DFT results

KH2OBr3 in Pc, neutral K vacancy, 28-atom cell, from the pure elements | PBEsol | formation energy: 4.68 eV
trigonal ordered Ge0.75Si0.25 (11-20) surface in P3m1, trigonal, H-passivated thin film, t = 9.9 Å | HSE06 | calculated smallest direct gap: 2.086 eV
tetragonal ordered Zr0.5Ti0.5N (110) surface in P4/mmm, tetragonal, 11.0 Å slab | LDA (VWN) | density of states within about 0.2 eV of the Fermi level: 0.421 states/eV per atom
monoclinic CdSSeZn in Cm, monoclinic, neutral cadmium self-interstitial (Cd_i), relative to the pure elements, supercell of 36 atoms | PBE | formation energy: 2.28 eV
trigonal Al3Ni2Sc in P-3m1, trigonal | PBEsol | transverse speed of sound in a polycrystal: 3.107 km/s | elastic Debye temperature: 427.9 K
monoclinic Li5O5Ta in C2/m, monoclinic, hafnium atom occupying a tantalum lattice site (Hf_Ta), 1 of 6 replaced | PBE | net spin moment of the cell: 0.999 μB | largest spin moment on one atom: 0.153 μB
tetragonal Si2Th3 (101) surface in P4/mbm, tetragonal, 5.4 Å slab | PBEsol | surface energy: 1.70 J/m²
orthorhombic BaO6PbSn2 in Pmm2, orthorhombic | PBE | volume: 14.4 Å³ per atom
rhombohedral Ag2Cl6Re in R-3, rhombohedral, 2D slab, number of layers: 1 | LDA | electron affinity: 5.97 eV
Zn5S4Te in I-4m2, I substituting for S (site 1 of 2), 25% I | PBEsol | lattice constant a: 3.973 Å | lattice constant c: 30.23 Å | mean distance from the doped site to its 4 nearest neighbours: 2.899 Å | change in volume per atom: 14.56 %
rhombohedral GeSb2Se2Te2 in R3m, rhombohedral, aluminum atom occupying a germanium lattice site (Al_Ge), 1 of 4 replaced | rev-vdW-DF2 | lattice constant a: 4.159 Å | lattice constant c: 39.63 Å | mean distance from the doped site to its 6 nearest neighbours: 2.854 Å | change in volume per atom: -0.781 %
1T-tin diselenide in P-3m1, trigonal, 2D slab, number of layers: 1 | PBE+D3(BJ) | cleavage energy: 0.36 J/m²
trigonal Al3Ir2Rh in P-3m1, trigonal | vdW-DF-cx (remark: doubtful: it includes the strain energy of another functional's geometry) | energy of mixing from IrAl and RhAl in the Pm-3m structure: -4.221 meV/atom
TaMoSSe3 in P3m1, neutral Ta vacancy, 24-atom cell, from the pure elements | PBEsol (remark: doubtful: it includes the strain energy of another functional's geometry) | formation energy: 3.76 eV
monoclinic iridium ditelluride (IrTe2) in C2/m, monoclinic, aluminum atom occupying an iridium lattice site (Al_Ir), 25% Al doping, +0.75% biaxial strain in the (11-20) plane | r2SCAN+rVV10 | density of states within about 0.4 eV of the Fermi level: 0.483 states/eV per atom
Ti2SiGe3 in C2, (100) surface, 8.7 Å film | PET-OMat-S (machine-learned potential) | surface energy: 1.32 J/m²